First-principles data

low-density amorphous structure of InGaZnO<sub>4</sub> at 5.24 grams per cubic centimetre, Ga atom (neighbours O at 1.85, 1.88, 2.02 and 2.09 Å; H at 1.68 Å; nearest metal Zn at 3.13 Å; 1.68 Å from the defect) at an O vacancy holding one H (charge -1; as H on metal; the missing O was bonded to 1 In, 1 Ga and 1 Zn; nearest metals Zn at 1.5 Å, Ga at 1.9 Å, In at 2.2 Å, Zn at 2.7 Å and In at 3.1 Å); r2SCAN meta-GGA (remark: such values missed their lab check; a learned potential made the glass; metals trap two of the electrons, and in HSE06 such forms are almost never as stable as charge +1; the sign means little, as η is near 1); ⁷¹Ga C_Q: -12.3 MHz; asymmetry parameter of the nuclear quadrupole interaction: 0.89